Relaxed structures from a DFT study of Ag on Zn's site at the intrinsic stacking fault on (111) in ZnS (F-43m)

They can include metastable forms and reference structures, such as a clean host or a free molecule. Learned potentials proposed many of the starting structures, and made any amorphous part.

A guest at one site (AgS96Zn95, charge -1), relaxed in r2SCAN:
192
Lattice="11.4345 -6.6017 0 0 13.2034 0 0 0 24.9151" pbc="T T T"
S 5.716 -3.301 2.318
S 9.53 -3.302 2.323
S 0 0 2.321
S 3.812 0 2.321
S 7.622 0.001 2.318
S 1.906 3.301 2.321
S 5.716 3.3 2.323
S 9.53 3.301 2.318
S 0 6.6 2.318
S 3.812 6.6 2.318
S 7.624 6.603 2.318
S 1.906 9.904 2.323
Zn 7.621 -4.4 3.101
Zn 1.906 -1.098 3.107
Zn 5.718 -1.101 3.103
Zn 9.527 -1.1 3.101
Zn 0.002 2.199 3.107
Zn 3.81 2.199 3.107
Zn 7.625 2.202 3.101
Zn 1.906 5.502 3.103
Zn 5.719 5.502 3.101
Zn 9.528 5.501 3.103
Zn 0 8.8 3.101
Zn 3.811 8.8 3.101
S 7.619 -4.397 5.426
S 1.906 -1.098 5.431
S 5.716 -1.1 5.429
S 9.523 -1.099 5.426
S 0.003 2.199 5.431
S 3.809 2.199 5.431
S 7.628 2.205 5.426
S 1.906 5.5 5.429
S 5.723 5.503 5.426
S 9.53 5.502 5.429
S 0.001 8.796 5.426
S 3.81 8.796 5.426
Zn 9.525 -5.496 6.211
Zn 7.62 -2.199 6.222
Zn 11.428 -2.2 6.211
Zn 1.906 1.1 6.244
Zn 5.721 1.105 6.211
Zn 9.529 1.1 6.218
Zn 3.818 4.402 6.211
Zn 7.626 4.403 6.222
Zn 1.906 7.698 6.222
Zn 5.717 7.702 6.218
Zn 0.003 10.997 6.211
Zn 3.809 10.997 6.211
S 9.518 -5.494 8.528
S 7.621 -2.199 8.546
S 11.423 -2.194 8.528
S 5.729 1.108 8.528
S 9.529 1.1 8.54
S 3.824 4.407 8.528
S 7.626 4.403 8.546
S 1.906 7.699 8.546
S 5.717 7.702 8.54
S 0.001 10.989 8.528
S 3.811 10.989 8.528
S 1.906 1.1 8.559
Zn 9.53 -3.302 9.34
Zn 3.83 -0.01 9.333
Zn 7.622 0.003 9.337
Zn 11.433 -0.003 9.337
Zn 1.906 3.322 9.333
Zn 5.716 3.3 9.34
Zn 9.532 3.301 9.337
Zn 3.814 6.599 9.337
Zn 7.625 6.605 9.337
Zn 11.417 6.591 9.333
Zn 1.906 9.904 9.34
Zn 5.714 9.902 9.337
S 3.933 -0.07 11.612
S 1.906 3.441 11.612
S 11.313 6.532 11.612
S 9.538 -3.306 11.672
S 7.652 -0.008 11.667
S 11.427 0.029 11.667
S 5.708 3.296 11.672
S 9.507 3.28 11.667
S 3.819 6.631 11.667
S 7.594 6.594 11.667
S 1.906 9.913 11.672
S 5.739 9.882 11.667
Zn 3.833 -2.194 12.437
Zn 7.633 -2.206 12.441
Zn 5.723 1.078 12.437
Zn 0.016 4.417 12.437
Zn 3.795 4.417 12.437
Zn 7.613 4.396 12.441
Zn 11.413 4.408 12.437
Zn 1.906 7.713 12.441
Zn 9.523 7.68 12.437
Ag 1.906 1.1 12.496
Zn 9.529 1.1 12.456
Zn 5.717 7.702 12.456
S 3.817 -2.197 14.789
S 7.627 -2.203 14.788
S 5.717 1.094 14.789
S 9.529 1.1 14.799
S 0.006 4.404 14.789
S 3.806 4.404 14.789
S 7.619 4.399 14.788
S 11.43 4.405 14.789
S 1.906 7.707 14.788
S 5.717 7.702 14.799
S 9.53 7.696 14.789
S 1.906 1.1 14.974
Zn 5.715 -3.296 15.559
Zn 9.539 -3.307 15.551
Zn 0.004 0.003 15.593
Zn 3.807 0.003 15.593
Zn 7.618 0 15.559
Zn 1.906 3.296 15.593
Zn 5.707 3.295 15.551
Zn 9.531 3.306 15.559
Zn 0.003 6.597 15.559
Zn 3.808 6.597 15.559
Zn 7.629 6.601 15.559
Zn 1.906 9.914 15.551
S 5.724 -3.302 17.905
S 9.534 -3.304 17.899
S 3.831 -0.011 17.944
S 7.627 -0.005 17.905
S 1.906 3.323 17.944
S 5.713 3.298 17.899
S 9.522 3.3 17.905
S 0.002 6.608 17.905
S 3.809 6.608 17.905
S 7.619 6.597 17.905
S 11.415 6.59 17.944
S 1.906 9.908 17.899
Zn 7.629 -4.405 18.669
Zn 1.906 -1.095 18.679
Zn 5.731 -1.108 18.694
Zn 9.535 -1.104 18.669
Zn 0.005 2.198 18.679
Zn 3.807 2.198 18.679
Zn 7.617 2.197 18.669
Zn 1.906 5.517 18.694
Zn 5.711 5.498 18.669
Zn 9.516 5.494 18.694
Zn 0 8.809 18.669
Zn 3.812 8.809 18.669
S 7.625 -4.403 21.012
S 11.433 -4.401 21.024
S 5.726 -1.105 21.031
S 9.532 -1.101 21.012
S 3.813 2.201 21.024
S 7.621 2.198 21.012
S 1.906 5.511 21.031
S 5.714 5.5 21.012
S 9.52 5.496 21.031
S -0.001 8.805 21.012
S 3.812 8.805 21.012
S 1.906 12.102 21.024
Zn 9.529 -5.503 21.792
Zn 3.813 -2.2 21.792
Zn 7.632 -2.206 21.793
Zn 1.906 1.1 21.792
Zn 5.717 1.099 21.792
Zn 9.529 1.1 21.784
Zn 0.001 4.402 21.792
Zn 3.81 4.402 21.792
Zn 7.614 4.396 21.793
Zn 1.906 7.712 21.793
Zn 5.717 7.702 21.784
Zn -0.001 11.004 21.792
S 9.529 -5.502 24.128
S 3.812 -2.201 24.128
S 7.627 -2.203 24.129
S 1.906 1.1 24.129
S 5.718 1.1 24.128
S 9.529 1.1 24.121
S 0 4.402 24.128
S 3.811 4.402 24.128
S 7.619 4.399 24.129
S 1.906 7.706 24.129
S 5.717 7.702 24.121
S 0 11.003 24.128
Zn 5.718 -3.302 24.902
Zn 9.532 -3.303 24.908
Zn 0 0 24.905
Zn 3.812 0 24.905
Zn 7.624 -0.001 24.902
Zn 1.906 3.301 24.905
Zn 5.715 3.299 24.908
Zn 9.528 3.3 24.902
Zn 0 6.603 24.902
Zn 3.812 6.603 24.902
Zn 7.622 6.601 24.902
Zn 1.906 9.906 24.908

A guest at one site (AgS96Zn95, charge -1), relaxed in r2SCAN:
192
Lattice="11.4345 -6.6017 0 0 13.2034 0 0 0 24.9151" pbc="T T T"
Zn 7.623 0 -0.002
Zn 3.812 6.602 -0.002
S 5.706 -3.294 2.312
S 9.529 -3.303 2.316
S 0 0 2.318
S 3.81 0.001 2.316
S 7.623 0 2.326
S 1.907 3.299 2.316
S 5.729 3.308 2.312
S 9.531 3.301 2.316
S 0 6.588 2.312
S 3.812 6.602 2.326
S 7.625 6.603 2.316
S 1.904 9.903 2.316
Zn 7.612 -4.395 3.09
Zn 1.905 -1.1 3.113
Zn 5.713 -1.097 3.111
Zn 9.528 -1.106 3.111
Zn 0 2.199 3.113
Zn 3.823 2.207 3.09
Zn 7.629 2.203 3.111
Zn 1.907 5.495 3.111
Zn 5.723 5.505 3.111
Zn 9.53 5.502 3.113
Zn 0 8.789 3.09
Zn 3.806 8.805 3.112
S 7.6 -4.388 5.403
S 1.9 -1.097 5.431
S 5.709 -1.094 5.436
S 9.528 -1.111 5.436
S 0 2.194 5.431
S 3.835 2.214 5.403
S 7.634 2.205 5.436
S 1.907 5.49 5.436
S 5.727 5.508 5.436
S 9.535 5.505 5.431
S 0 8.775 5.403
S 3.802 8.807 5.436
Zn 9.507 -5.489 6.217
Zn 3.798 -2.192 6.229
Zn 7.613 -2.202 6.219
Zn 1.928 1.113 6.217
Zn 5.722 1.11 6.219
Zn 9.536 1.092 6.219
Zn 0 4.385 6.229
Zn 3.822 4.4 6.219
Zn 7.638 4.409 6.229
Zn 1.9 7.694 6.219
Zn 5.714 7.712 6.219
Zn 0 10.977 6.217
S 9.405 -5.43 8.493
S 7.599 -2.181 8.547
S 5.747 1.112 8.547
S 9.525 1.069 8.547
S 2.03 1.171 8.493
S 3.837 4.42 8.547
S 1.911 7.671 8.547
S 5.688 7.714 8.547
S 0 10.86 8.493
S 3.802 -2.195 8.556
S 0 4.39 8.556
S 7.633 4.407 8.556
Zn 5.706 -3.294 9.324
Zn 9.505 -3.305 9.316
Ag 0 0 9.34
Zn 3.82 0.023 9.316
Zn 7.623 0 9.33
Zn 1.93 3.296 9.316
Zn 5.73 3.308 9.324
Zn 9.545 3.282 9.316
Zn 0 6.588 9.324
Zn 3.812 6.602 9.33
Zn 7.615 6.625 9.316
Zn 1.89 9.884 9.316
S 5.715 -3.299 11.672
S 9.525 -3.304 11.669
S 3.811 0.005 11.669
S 7.623 0 11.674
S 1.91 3.297 11.669
S 5.721 3.302 11.671
S 9.534 3.299 11.669
S 0 6.598 11.672
S 3.812 6.602 11.674
S 7.624 6.607 11.669
S 1.901 9.901 11.669
S 0 0 11.831
Zn 3.803 -2.195 12.438
Zn 7.628 -2.204 12.443
Zn 5.712 1.098 12.443
Zn 9.53 1.106 12.443
Zn 0 4.39 12.438
Zn 3.808 4.397 12.443
Zn 7.633 4.406 12.438
Zn 1.905 7.707 12.443
Zn 5.723 7.7 12.443
Zn 9.537 -5.506 12.472
Zn 1.898 1.096 12.472
Zn 0 11.012 12.472
S 9.513 -5.492 14.827
S 3.81 -2.2 14.791
S 7.621 -2.199 14.792
S 1.922 1.109 14.827
S 5.72 1.101 14.792
S 9.529 1.098 14.792
S 0 4.399 14.791
S 3.814 4.403 14.792
S 7.625 4.402 14.791
S 1.907 7.699 14.792
S 5.715 7.703 14.792
S 0 10.984 14.827
Zn 0 0 15.547
Zn 5.715 -3.3 15.56
Zn 9.527 -3.295 15.574
Zn 3.818 -0.001 15.574
Zn 7.623 0 15.561
Zn 1.908 3.307 15.574
Zn 5.72 3.302 15.56
Zn 9.525 3.296 15.574
Zn 0 6.599 15.56
Zn 3.812 6.602 15.561
Zn 7.617 6.6 15.574
Zn 1.91 9.897 15.574
S 5.719 -3.302 17.902
S 9.529 -3.296 17.913
S 0 0 17.901
S 3.816 -0.003 17.913
S 7.623 0 17.903
S 1.906 3.306 17.913
S 5.716 3.3 17.902
S 9.524 3.298 17.913
S 0 6.603 17.902
S 3.812 6.602 17.903
S 7.619 6.599 17.913
S 1.911 9.9 17.913
Zn 7.624 -4.402 18.678
Zn 1.903 -1.099 18.676
Zn 5.721 -1.103 18.68
Zn 9.53 -1.096 18.68
Zn 0 2.197 18.676
Zn 3.811 2.2 18.678
Zn 7.619 2.199 18.68
Zn 1.905 5.506 18.68
Zn 5.714 5.498 18.68
Zn 9.532 5.503 18.676
Zn 0 8.803 18.678
Zn 3.816 8.8 18.68
S 7.623 -4.401 21.016
S 1.905 -1.1 21.013
S 5.719 -1.101 21.016
S 9.529 -1.098 21.016
S 0 2.2 21.013
S 3.812 2.201 21.016
S 7.622 2.199 21.016
S 1.906 5.503 21.016
S 5.716 5.5 21.016
S 9.53 5.502 21.013
S 0 8.802 21.016
S 3.814 8.801 21.016
Zn 9.53 -5.502 21.792
Zn 3.811 -2.2 21.788
Zn 7.625 -2.201 21.795
Zn 1.906 1.1 21.792
Zn 5.717 1.099 21.795
Zn 9.529 1.101 21.795
Zn 0 4.4 21.788
Zn 3.811 4.401 21.795
Zn 7.624 4.401 21.788
Zn 1.907 7.703 21.795
Zn 5.718 7.701 21.795
Zn 0 11.003 21.792
S 9.529 -5.502 24.123
S 3.809 -2.199 24.119
S 7.623 -2.2 24.126
S 1.906 1.1 24.123
S 5.719 1.1 24.126
S 9.529 1.099 24.126
S 0 4.398 24.119
S 3.812 4.402 24.126
S 7.626 4.402 24.119
S 1.907 7.701 24.126
S 5.717 7.702 24.126
S 0 11.003 24.123
Zn 5.713 -3.298 24.903
Zn 9.53 -3.301 24.906
Zn 0 0 24.909
Zn 3.811 0 24.906
Zn 1.905 3.3 24.906
Zn 5.722 3.303 24.903
Zn 9.529 3.301 24.906
Zn 0 6.596 24.903
Zn 7.624 6.601 24.906
Zn 1.906 9.903 24.906

A guest at one site (AgS96Zn95, charge -1), relaxed in r2SCAN:
192
Lattice="11.4345 -6.6017 0 0 13.2034 0 0 0 24.9151" pbc="T T T"
S 5.722 -3.303 2.326
S 9.529 -3.301 2.326
S 0 0 2.326
S 3.812 -0.001 2.326
S 7.623 0 2.317
S 1.906 3.301 2.326
S 5.714 3.298 2.326
S 9.529 3.301 2.326
S 0 6.606 2.326
S 3.812 6.602 2.317
S 7.623 6.601 2.326
S 1.907 9.902 2.326
Zn 7.626 -4.403 3.106
Zn 1.906 -1.1 3.103
Zn 5.719 -1.101 3.098
Zn 9.529 -1.099 3.098
Zn 0 2.2 3.103
Zn 3.809 2.199 3.106
Zn 7.622 2.199 3.098
Zn 1.907 5.503 3.098
Zn 5.716 5.501 3.098
Zn 9.529 5.501 3.103
Zn 0 8.805 3.106
Zn 3.813 8.801 3.098
S 7.625 -4.402 5.436
S 1.906 -1.1 5.434
S 5.719 -1.099 5.429
S 9.528 -1.1 5.429
S 0 2.2 5.434
S 3.81 2.199 5.436
S 7.624 2.199 5.429
S 1.908 5.501 5.429
S 5.717 5.502 5.429
S 9.53 5.501 5.434
S 0 8.804 5.436
S 3.812 8.801 5.429
Zn 9.531 -5.503 6.222
Zn 3.813 -2.202 6.21
Zn 7.622 -2.2 6.214
Zn 1.904 1.099 6.222
Zn 5.719 1.101 6.214
Zn 9.529 1.099 6.214
Zn 0 4.403 6.21
Zn 3.813 4.401 6.214
Zn 7.622 4.4 6.21
Zn 1.906 7.701 6.214
Zn 5.717 7.703 6.214
Zn 0 11.005 6.222
S 9.531 -5.503 8.546
S 3.815 -2.203 8.535
S 7.621 -2.199 8.539
S 1.905 1.099 8.546
S 5.72 1.102 8.539
S 9.53 1.097 8.539
S 0.001 4.405 8.535
S 3.815 4.402 8.539
S 7.62 4.399 8.535
S 1.906 7.699 8.539
S 5.715 7.704 8.539
S 0.001 11.005 8.546
Zn 5.718 -3.301 9.338
Zn 9.529 -3.296 9.327
Zn 3.816 -0.003 9.327
Zn 7.624 0 9.335
Zn 1.906 3.305 9.327
Zn 5.718 3.301 9.338
Zn 9.525 3.299 9.327
Zn 0.001 6.602 9.338
Zn 3.812 6.602 9.335
Zn 7.62 6.599 9.327
Zn 1.91 9.9 9.327
Zn 0.001 0 9.362
S 9.53 -3.287 11.648
S 3.824 -0.008 11.648
S 1.906 3.315 11.648
S 9.517 3.294 11.648
S 7.612 6.594 11.648
S 1.919 9.896 11.648
S 5.721 -3.303 11.666
S 0.001 0 11.681
S 7.624 0 11.661
S 5.715 3.299 11.666
S 0.001 6.605 11.666
S 3.812 6.602 11.661
Zn 9.511 -5.491 12.456
Zn 3.811 -2.2 12.46
Zn 7.627 -2.2 12.46
Zn 1.925 1.111 12.456
Zn 5.716 1.097 12.459
Zn 9.527 1.103 12.459
Zn 0.001 4.4 12.46
Zn 3.808 4.401 12.459
Zn 7.624 4.401 12.46
Zn 1.908 7.705 12.459
Zn 5.719 7.698 12.459
Zn 0.001 10.982 12.456
S 9.407 -5.431 14.735
S 2.028 1.17 14.735
S 0 10.862 14.735
S 3.806 -2.197 14.79
S 7.603 -2.18 14.789
S 5.746 1.107 14.789
S 9.521 1.072 14.789
S 0 4.394 14.79
S 3.832 4.422 14.789
S 7.63 4.404 14.79
S 1.914 7.674 14.789
S 5.69 7.709 14.789
Zn 5.709 -3.296 15.558
Zn 9.511 -3.305 15.553
Ag 0 0 15.612
Zn 3.818 0.018 15.553
Zn 7.623 0 15.573
Zn 1.925 3.296 15.553
Zn 5.726 3.305 15.558
Zn 9.542 3.287 15.553
Zn 0 6.592 15.558
Zn 3.812 6.602 15.573
Zn 7.618 6.619 15.553
Zn 1.893 9.889 15.553
S 5.721 -3.303 17.901
S 9.535 -3.298 17.902
S 3.811 -0.007 17.902
S 7.623 0 17.912
S 1.9 3.303 17.902
S 5.714 3.298 17.901
S 9.524 3.304 17.902
S 0 6.606 17.901
S 3.812 6.602 17.912
S 7.624 6.595 17.902
S 1.911 9.906 17.902
S 0 0 18.089
Zn 7.634 -4.407 18.663
Zn 1.902 -1.098 18.704
Zn 5.712 -1.101 18.671
Zn 9.532 -1.105 18.671
Zn 0 2.196 18.704
Zn 3.802 2.194 18.663
Zn 7.625 2.205 18.671
Zn 1.903 5.497 18.671
Zn 5.723 5.501 18.671
Zn 9.533 5.504 18.704
Zn 0 8.814 18.663
Zn 3.81 8.807 18.671
S 7.628 -4.404 21.012
S 5.722 -1.106 21.017
S 9.532 -1.094 21.017
S 3.807 2.198 21.012
S 7.617 2.199 21.017
S 1.904 5.507 21.017
S 5.714 5.496 21.017
S 0 8.807 21.012
S 3.818 8.801 21.017
S 1.926 -1.112 21.057
S 0 2.223 21.057
S 9.509 5.49 21.057
Zn 9.534 -5.504 21.791
Zn 3.825 -2.208 21.806
Zn 7.63 -2.204 21.782
Zn 1.901 1.097 21.791
Zn 5.712 1.096 21.782
Zn 9.529 1.107 21.782
Zn 0 4.416 21.806
Zn 3.806 4.398 21.782
Zn 7.61 4.393 21.806
Zn 1.906 7.709 21.782
Zn 5.724 7.698 21.782
Zn 0 11.008 21.791
S 9.528 -5.501 24.136
S 3.821 -2.206 24.144
S 7.627 -2.202 24.125
S 1.907 1.101 24.136
S 5.715 1.098 24.125
S 9.529 1.103 24.125
S 0 4.411 24.144
S 3.809 4.4 24.125
S 7.615 4.396 24.144
S 1.907 7.705 24.125
S 5.72 7.7 24.125
S 0 11.001 24.136
Zn 5.727 -3.306 24.906
Zn 9.531 -3.301 24.904
Zn 0 0 24.904
Zn 3.812 -0.002 24.904
Zn 7.623 0 24.895
Zn 1.905 3.301 24.904
Zn 5.709 3.296 24.906
Zn 9.528 3.302 24.905
Zn 0 6.612 24.906
Zn 3.812 6.602 24.895
Zn 7.624 6.6 24.905
Zn 1.907 9.903 24.904

A guest at one site (AgS96Zn95, charge -1), relaxed in r2SCAN:
192
Lattice="11.4345 -6.6017 0 0 13.2034 0 0 0 24.9151" pbc="T T T"
Zn 5.712 -3.298 -0.001
Zn 0.001 0.001 0.001
Zn 3.811 0.001 0.001
Zn 7.618 0.004 -0.001
Zn 1.906 3.3 0.001
Zn 9.535 3.304 -0.001
Zn -0.001 6.596 -0.001
Zn 3.812 6.596 -0.001
Zn 7.628 6.606 -0.001
S 5.707 -3.296 2.324
S 9.505 -3.287 2.291
S 0.006 0.004 2.319
S 3.806 0.004 2.319
S 7.615 0.007 2.324
S 11.433 -0.01 2.324
S 1.906 3.294 2.319
S 5.741 3.315 2.291
S 9.539 3.305 2.324
S 3.813 6.591 2.324
S 7.632 6.609 2.324
S 1.906 9.876 2.291
Zn 7.619 -4.391 3.107
Zn 11.412 -4.388 3.105
Zn 5.704 -1.092 3.115
Zn 9.519 -1.101 3.107
Zn 3.834 2.214 3.105
Zn 7.627 2.211 3.107
Zn 1.906 5.486 3.115
Zn 5.728 5.5 3.107
Zn 9.543 5.51 3.115
Zn 0.007 8.794 3.107
Zn 3.805 8.794 3.107
Zn 1.906 12.077 3.105
S 11.311 -4.329 5.382
S 5.709 -1.095 5.443
S 9.505 -1.081 5.435
S 7.652 2.212 5.435
S 11.43 2.171 5.435
S 3.936 2.273 5.382
S 1.906 5.492 5.443
S 5.741 5.521 5.435
S 9.537 5.507 5.443
S 3.816 8.772 5.435
S 7.594 8.814 5.435
S 1.906 11.96 5.382
Zn 9.52 -5.481 6.199
Zn 7.612 -2.194 6.208
Zn 11.413 -2.203 6.199
Ag 1.906 1.101 6.221
Zn 5.726 1.121 6.199
Zn 9.529 1.101 6.214
Zn 3.834 4.399 6.199
Zn 7.634 4.408 6.208
Zn 1.906 7.69 6.208
Zn 5.717 7.702 6.214
Zn 0.014 10.986 6.199
Zn 3.798 10.986 6.199
S 3.815 -2.198 8.548
S 5.717 1.097 8.548
S 0.004 4.403 8.548
S 3.808 4.403 8.548
S 11.431 4.404 8.548
S 9.529 7.698 8.548
S 7.625 -2.201 8.551
S 9.529 1.101 8.554
S 7.621 4.4 8.551
S 1.906 7.705 8.551
S 5.717 7.702 8.554
S 1.906 1.101 8.711
Zn 5.713 -3.297 9.321
Zn 9.538 -3.306 9.317
Zn 0.008 0.005 9.347
Zn 3.804 0.005 9.347
Zn 7.618 0.003 9.321
Zn 1.906 3.293 9.348
Zn 5.708 3.296 9.317
Zn 9.533 3.305 9.321
Zn 0.001 6.597 9.321
Zn 3.811 6.596 9.321
Zn 7.629 6.604 9.321
Zn 1.906 9.913 9.317
S 5.719 -3.302 11.671
S 9.53 -3.301 11.671
S 3.828 -0.009 11.704
S 7.625 0 11.671
S 1.906 3.32 11.704
S 5.716 3.3 11.671
S 9.527 3.3 11.671
S 0 6.604 11.671
S 3.812 6.604 11.671
S 7.621 6.601 11.671
S 11.418 6.593 11.704
S 1.906 9.905 11.671
Zn 7.625 -2.201 12.444
Zn 1.906 1.101 12.429
Zn 9.529 1.101 12.444
Zn 7.621 4.4 12.444
Zn 1.906 7.705 12.444
Zn 5.717 7.702 12.444
Zn 11.43 -2.195 12.457
Zn 5.724 1.102 12.457
Zn 3.816 4.406 12.458
Zn 11.433 4.396 12.457
Zn 9.523 7.704 12.457
Zn 3.814 10.997 12.457
S 9.525 -5.498 14.801
S 7.622 -2.199 14.791
S 11.43 -2.198 14.801
S 1.906 1.101 14.787
S 5.721 1.104 14.801
S 9.529 1.101 14.79
S 3.816 4.403 14.801
S 7.624 4.402 14.791
S 1.906 7.701 14.791
S 5.717 7.702 14.79
S 0.001 10.998 14.801
S 3.811 10.998 14.801
Zn 5.719 -3.302 15.568
Zn 9.525 -3.298 15.572
Zn 0.003 0.002 15.561
Zn 3.809 0.002 15.561
Zn 7.625 0 15.568
Zn 1.906 3.298 15.561
Zn 5.721 3.303 15.572
Zn 9.528 3.3 15.568
Zn -0.001 6.604 15.568
Zn 3.812 6.604 15.568
Zn 7.621 6.602 15.568
Zn 1.906 9.899 15.572
S 5.718 -3.302 17.903
S 9.528 -3.3 17.907
S 0.001 0.001 17.899
S 3.811 0.001 17.899
S 7.624 0 17.903
S 1.906 3.3 17.899
S 5.719 3.302 17.907
S 9.528 3.3 17.903
S 0 6.603 17.903
S 3.812 6.603 17.903
S 7.622 6.602 17.903
S 1.906 9.901 17.907
Zn 7.623 -4.402 18.683
Zn 1.906 -1.099 18.679
Zn 5.716 -1.099 18.676
Zn 9.53 -1.099 18.683
Zn 0.001 2.2 18.679
Zn 3.811 2.2 18.679
Zn 7.624 2.2 18.683
Zn 1.906 5.5 18.676
Zn 5.717 5.503 18.683
Zn 9.53 5.503 18.676
Zn -0.001 8.803 18.683
Zn 3.813 8.803 18.683
S 7.622 -4.401 21.014
S 1.906 -1.099 21.01
S 5.715 -1.098 21.006
S 9.528 -1.099 21.014
S 0.001 2.201 21.01
S 3.811 2.201 21.01
S 7.624 2.201 21.014
S 1.906 5.499 21.006
S 5.718 5.503 21.014
S 9.532 5.503 21.006
S -0.001 8.802 21.014
S 3.812 8.802 21.014
Zn 9.53 -5.501 21.794
Zn 3.811 -2.199 21.794
Zn 7.618 -2.197 21.79
Zn 1.906 1.101 21.797
Zn 5.717 1.1 21.794
Zn 9.529 1.101 21.802
Zn 0.001 4.401 21.794
Zn 3.811 4.401 21.794
Zn 7.628 4.404 21.79
Zn 1.906 7.697 21.79
Zn 5.717 7.702 21.802
Zn 0 11.004 21.794
S 9.531 -5.5 24.119
S 3.809 -2.199 24.119
S 7.611 -2.193 24.115
S 1.906 1.101 24.121
S 5.716 1.102 24.119
S 9.529 1.101 24.129
S 0 4.399 24.119
S 3.812 4.399 24.119
S 7.635 4.408 24.115
S 1.906 7.689 24.115
S 5.717 7.702 24.129
S 0.002 11.004 24.119
Zn 9.517 -3.294 24.892
Zn 5.729 3.308 24.892
Zn 1.906 9.89 24.892
